Within r2SCAN + one-dimensional multiphonon theory with HSE06 coupling, the boron-beryllium pair (B_Ga–Be_Ga) in hexagonal GaN (total spin moment of 1 μB in the 0 charge state and 0 μB in the -1 charge state) (remark: the pair isn't bound at some charges; other routes probably dominate; such values missed their lab check badly, and real capture can be far faster) is found to have a direct nonradiative multiphonon electron capture cross section at T = 300 K, initial charge state 0 of 4e-22 cm².

Within r2SCAN with half a core hole, an O atom (neighbours Ga at 1.93 Å (which has 5 O), Ga at 1.96 Å (4 O), In at 2.10 Å (6 O), In at 2.28 Å (6 O); 3.58 Å from the defect) at an O vacancy (charge +2; the missing O was bonded to 3 Ga; nearest metals Ga at 1.6 Å, Ga at 2.4 Å, Ga at 3.1 Å, In at 3.3 Å and Ga at 3.6 Å) in amorphous In-Ga-O with In:Ga = 1:5 (broadening of 1 eV, energy axis shifted so the ZnO peak matches experiment) (remark: such values missed their lab check; a learned potential made the glass; includes a lasting rearrangement of the glass) is found to have an O K-edge XANES onset energy at σ = 0.25 Mb of 532.50 eV, an intensity-weighted mean energy of the O K-edge absorption (528–548 eV) of 538.96 eV, an O K-edge XAS peak position (1st of 4 peaks) of 534.6 eV, a position of the 2nd of 4 oxygen K-edge absorption peaks of 536.6 eV, an E_peak (O K-edge absorption, peak 3 of 4) of 540.4 eV and an E_peak (O K-edge XAS, peak 4 of 4) of 546.2 eV.

Within DFT (r2SCAN), a Zn atom (bonded to 4 O; 3.81 Å from the defect) at an O vacancy (charge 0; the missing O was bonded to 2 Ga and 1 Zn; nearest metals Ga at 1.7 Å, Zn at 1.7 Å, Ga at 2.4 Å, Ga at 3.2 Å and Ga at 3.5 Å) in amorphous Ga-Zn oxide (Ga:Zn = 2:1) (remark: such values missed their lab check; a learned potential made the glass) is found to have a C_Q(⁶⁷Zn) of 16.8 MHz and a η (EFG) of 0.16.

Within LAK on r2SCAN geometries, C-doped GaSb (F-43m, 2.7×10²⁰ cm⁻³, 1.56% of Sb sites substituted) (neutral dopants in a periodic supercell, lattice constants fixed at the undoped r2SCAN+rVV10 values, without SOC) (remark: not checked against measurements) is found to have a relative band velocity at EF (doped/undoped, with the dopant-array band-folding correction) of 0.98, an unfolded spectral weight at the Fermi level of 97 %, a C character of the band at the Fermi surface of 0.5 % and a projected weight of the undoped band on the atom to be replaced, at the Fermi surface of 1.2 %.

interstitial C near the interface of SiO2 on the polar faces of 4H-SiC (model 3) (3.6 Å into the 4H-SiC from interface 2, the C face, (000-1), of 4H-SiC against SiO2, bonded to 1 C + 3 Si at charge +2, bonded to 1 C + 3 Si at charge -2, Fermi level at the VBM of 4H-SiC, against graphite) was studied in DFT (r2SCAN) (remark: one site in one model; includes a wider rearrangement of the stack; its depth differs with its charge; not checked against measurements), where its defect formation energy E_f for q = -1 equals 7.06 eV.

Within r2SCAN+rVV10, one H2 molecule in amorphous As2Se3 (at one cell's lowest site, centred 2.9 Å from the nearest atom of the undisturbed glass, closest contact H to Se 2.87 Å, at rest) (remark: a learned potential made the glass) is found to have a guest harm. vib. freq. (highest, glass fixed) of 4280 1/cm, a 2nd highest harmonic vibrational wavenumber of the guest in the rigid glass of 350 1/cm, an ω_harm of the guest (3rd highest mode, fixed host) of 270 1/cm, an ω_harm of the guest (4th highest mode, fixed host) of 240 1/cm, an ω_harm of the guest (5th highest mode, fixed host) of 210 1/cm and an ω_harm of the guest (6th highest mode, fixed host) of 180 1/cm.

Within DFT-PBEsol, strontium-doped Hf0.5Zr0.5O2, antipolar orthorhombic phase (Pbca), 6.25% of cation sites doped, 3.12% of oxygen sites vacant as compensation (epitaxially strained to the (001) plane of the polar phase at -2% biaxial strain, in its own lowest-energy orientation, single Hf15Zr15Sr2O62 SQS) (remark: not checked against measurements) is found to have a total energy relative to the ferroelectric orthorhombic (Pca2_1) film of -47.8 meV per formula unit.

Within ωB97M-V//PBE0-D3(BJ), the gas-phase reaction Cr(CO)5(PH3) → Cr(CO)5 + PH3 (remark: this method missed its lab check) is found to have a Gibbs free energy change of the reaction at 700 K and 1 bar of 31 kJ/mol.

Within TASK on r2SCAN geometries, 3C-SiC (F-43m) with Se on 3.12% of the C sites (1.5×10²¹ cm⁻³) (periodic array of neutral dopants, at the undoped r2SCAN lattice, no spin-orbit coupling) (remark: the same calculation in HSE06 missed its lab check; the mass is rough, as the band is strongly mixed) is found to have an optical effective mass of the conduction electrons of 0.381 m0 and an unscreened Drude plasma energy of 3.31 eV.

the elementary step COH* → OH* + C* on the Si-terminated ZrSi2(021) slab (lattice axes c < a < b) was studied in optB88-vdW//rev-vdW-DF2 (remark: the same calculation in rev-vdW-DF2 missed its lab check), where its activation barrier relative to the adsorbed reactant equals 0.30 eV.

HfI4 + BCl3 → HfClI3 + BCl2I (gas-phase ligand exchange) was studied in r2SCAN-D4//ωB97X-D3(BJ) (remark: not checked against measurements), where its molar reaction enthalpy ΔrH at T = 298 K equals 10.5 kJ/mol.

Within LAK on r2SCAN geometries, an In atom (bonded to 4 O; 3.92 Å from the defect) at interstitial H (charge +1; as a hydroxyl; nearest metals Zn at 2.5 Å, In at 2.6 Å, In at 2.7 Å, Zn at 2.9 Å and In at 3.1 Å) in amorphous In-Ga-Zn oxide (In:Ga:Zn = 2:1:2) (remark: such values missed their lab check, which had only other elements; a learned potential made the glass) is found to have a C_Q (e²qQ/h) of ¹¹⁵In of -160 MHz.